Calculated properties

LDA gives orthorhombic Al2Ni4CoSi3 [Amm2, No. 38] (remark: doubtful: it includes the strain energy of another functional's geometry) an energy relative to the composition-weighted average of CoNi4Al5 and CoNi4Si5 in their Cmmm forms of -51.72 meV per atom.